DFT results

With r²SCAN, we obtain for BaYCo4P4 [P4/mmm] a closest Co–P contact distance of 2.20 angstrom, a closest Y–P contact distance of 2.98 angstrom and a closest Ba–P contact distance of 3.34 angstrom.
Calculations on MgIr6Al5 [Immm] with r²SCAN yield a shear elastic modulus of 141 GPa, an E of 352 GPa, a Poisson ratio of 0.25, a D_calc of 13.4 g/cm³, a K of 237 GPa and a universal anisotropy factor AU of 0.00.
Calculations on Y2FeAlC [P4/mmm] with r²SCAN (remark: metallic, and in good metals electrons carry most of the heat) yield a Pugh's ductility index (B/G) of 1.56, a longitudinal wave speed cL of 5.98 km/s, a shear sound velocity of 3.51 km/s, a mean sound velocity vm of 3.89 km/s, a Debye temperature TD of 436 K and a lower limit of lattice thermal conductivity of 1.0 W m-1 K-1.
With r2SCAN+rVV10, we obtain for C13H16Cl3NO7 [P-1] an E_f of -0.5 eV atom⁻¹.
Calculations on BaPt2SnSb [P4/nmm] with r²SCAN yield an unscreened Drude plasma frequency ħω_p of 4.56 eV, a smallest eigenvalue of the unscreened plasma frequency tensor of 3.73 eV, a position of the lowest plasmon resonance of 12.06 eV, a plasmonic figure of merit −ε′/ε″ at 633 nm of 0.39, a solar absorptance αs (opaque) of 43 % and a luminous transmittance T_lum for a 10 nm thin film of 37 %.
With r²SCAN, we obtain for Ag2PbO2 [C2/c] a mean Bader effective charge QB of Ag of 0.48 e, a mean Bader effective charge QB of Pb of 1.28 e and a mean Bader effective charge QB of O of -1.11 e.
Calculations on Zr2FeCu [P4/mmm] with r²SCAN yield a reflectance at a wavelength of 450 nm of 45 %, a reflectance at a wavelength of 550 nm of 48 %, a reflectance at a wavelength of 633 nm of 49 % and a reflectance at a wavelength of 650 nm of 49 %.
Calculations on C10H4AgN2S8 [Pnnm] with r2SCAN+rVV10 yield a principal EFG component Vzz at the Ag site of -34.8 ×10²¹ V/m², an EFG asymmetry (Ag) of 0.22, a principal EFG component Vzz at the N site of -8.71 ×10²¹ V/m², an EFG asymmetry (N) of 0.07, a magnitude of e²qQ/h at the N site of 4.31 MHz and a N NQR frequency ν_NQR (highest line) of 3.30 MHz.
With r²SCAN, we obtain for BaLaCuSeS2 [Cmcm] a non-SOC r2SCAN band gap of 1.56 eV.
With r2SCAN+rVV10, we obtain for Ba3InS4Cl [I4/mcm] an in-plane (ab) electron effective mass of 0.52 m_e and a conduction-band effective mass along c of 0.53 m_e.
With r2SCAN+rVV10, we obtain for C6H11N2O4P [C2221] an electron m* (∥ a) of 4.6 m_e, an electron m* (∥ b) of 5.2 m_e and a conduction-band effective mass along c of 8.7 m_e.
With r²SCAN, we obtain for TaNb2W [P2/m] a number of electrons in occupied 5d states per Ta atom of 4.0, a centre of gravity of the occupied Ta 5d states with respect to the Fermi energy of -1.83 eV, a number of electrons in occupied 4d states per Nb atom of 4.3, a centre of gravity of the occupied Nb 4d states with respect to the Fermi energy of -1.84 eV, a number of electrons in occupied 5d states per W atom of 4.9 and a centre of gravity of the occupied W 5d states with respect to the Fermi energy of -2.00 eV.
Calculations on Sc6GeSe2S3 [C2/m] with r²SCAN yield a CIELAB lightness of 62, a CIE a* of -2, a CIELAB b* of -2 and a C*ab of 3.
With r²SCAN, we obtain for BaTiO3 [C2/c] a conduction-band effective mass at 6° from the normal to the (001) plane of 9.2 m_e, an electron m* (∥ b) of 19 m_e and an effective electron mass at 6° to the a direction of 28 m_e. Measurements on BaTiO3 (phase not stated) find an electron mass of 10 m_e (smallest effective mass, slightly oxygen-deficient).
With r²SCAN, we obtain for YZnAsO [P4/nmm] a principal EFG component Vzz at the As site of 1.90 ×10²¹ V/m², an EFG asymmetry (As) of 0.00, a magnitude of e²qQ/h at the As site of 14.3 MHz, an As NQR frequency ν_NQR (highest line) of 7.16 MHz, a principal EFG component Vzz at the O site of 0.55 ×10²¹ V/m² and an EFG asymmetry (O) of 0.00.
Calculations on CsPbCuS2 [P2/c] with r2SCAN+rVV10 yield an E_above_hull of 59 meV/atom, a cohesive energy of 3.58 eV atom⁻¹, a D_calc of 5.07 g/cm³ and a ΔEf with SOC of -0.707 eV atom⁻¹.
Calculations on C9H9BrO [P21/c] with r2SCAN+rVV10 yield a cell volume per atom of 10 Å^3/atom.
With r²SCAN, we obtain for Cs3Bi(AsO4)2 [P-3m1] an average Bader volume per Cs atom of 34.3 Å³, an average Bader volume per Bi atom of 17.4 Å³, an average Bader volume per As atom of 7.7 Å³ and an average Bader volume per O atom of 17.5 Å³.
With r²SCAN, we obtain for Ba2PdIn4Ga3 [P-4m2] a partial DOS of Ba 5d states at EF per eV and Ba atom of 0.61, a partial DOS of Pd 4d states at EF per eV and Pd atom of 0.29, a partial DOS of In 5s states at EF per eV and In atom of 0.080, a partial DOS of In 5p states at EF per eV and In atom of 0.50, a partial DOS of Ga 4s states at EF per eV and Ga atom of 0.047 and a partial DOS of Ga 4p states at EF per eV and Ga atom of 0.30.
Calculations on Ba2AlF7 [C2/c] with r²SCAN yield a single-crystal elastic constant C44 of 21.0 GPa, a single-crystal elastic constant C55 of 17.5 GPa, a single-crystal elastic constant C66 of 20.6 GPa, a single-crystal elastic constant C15 of 4.1 GPa, a single-crystal elastic constant C25 of -6.3 GPa and a single-crystal elastic constant C35 of -3.4 GPa.
Calculations on NaTl-type LiCd [Fd-3m] with r²SCAN yield a single-crystal elastic constant C11 of 47.8 GPa, a single-crystal elastic constant C12 of 35.3 GPa and a single-crystal elastic constant C44 of 35.0 GPa.
With r2SCAN+rVV10, we obtain for (P3N5H5Cl4)(P2O2NCl4) [P-1] a number of electrons in occupied 3p states per P atom of 1.5, a normalized first moment of the occupied P 3p projected density of states about the VBM of -5.83 eV, a number of electrons in occupied 2p states per O atom of 4.9, a normalized first moment of the occupied O 2p projected density of states about the VBM of -2.46 eV, a number of electrons in occupied 2p states per N atom of 4.4 and a normalized first moment of the occupied N 2p projected density of states about the VBM of -3.56 eV.
Calculations on Li4Y3PuTe8 [R-3m] with r2SCAN+rVV10 shifted to the HSE06 gap yield a RI at 589 nm (polarization ⊥ c) of 3.29 and a refractive index nc at 589 nm of 2.95.
Calculations on Ca4YS5 [I4/mmm] with r²SCAN yield a shear elastic modulus of 47.2 GPa, an E of 115 GPa, a Poisson ratio of 0.22, a D_calc of 3.02 g/cm³, a K of 68.3 GPa and a universal anisotropy factor AU of 0.44.
With r2SCAN+rVV10, we obtain for CaYAuTe2Se [Cmcm] a CBM effective mass of 0.44 m_e.
With r2SCAN+rVV10, we obtain for Rb2NaYBr6 [P21/c] an E(VB) − E(VB−1) of 0.00 eV.
Calculations on CsOsRhP2 [I-4m2] with r²SCAN yield an average Bader volume per Cs atom of 34.0 Å³, an average Bader volume per Os atom of 19.6 Å³, an average Bader volume per Rh atom of 17.5 Å³ and an average Bader volume per P atom of 21.3 Å³.
Calculations on CuAu5Bi [P4/mmm] with r²SCAN yield an absorption cross section per particle volume (C_abs/V) for a small sphere immersed in water, 400 to 700 nm of 20 μm²/μm³ and an absorption cross section per particle volume (C_abs/V) for a small sphere immersed in water, 700 to 1350 nm of 2.8 μm²/μm³.
With r²SCAN, we obtain for Ta4CoGe [P4/mcc] a DOS(EF) (with SOC) of 0.55 per eV per atom.
Calculations on C13H14N2O4 [P21] with r2SCAN+rVV10 yield a cell volume per atom of 9 Å^3/atom.
Calculations on Ba2Ca2P2S [I4/mmm] with r2SCAN+rVV10 yield a CBM effective mass of 0.36 m_e.
Calculations on K5PtO2Te [P4/mmm] with r2SCAN+rVV10 yield an electron density-of-states effective mass of 17 m_e, a conduction band effective density of states Nc at 300 K of 1.8e+21 per cm³, an energy distance to the next-lowest conduction band with the same spin orientation of 0.32 eV, a hole mass of 12 m_e, a hole DOS effective mass of 7.4 m_e and a 300 K effective density of valence-band states NV of 5e+20 per cm³.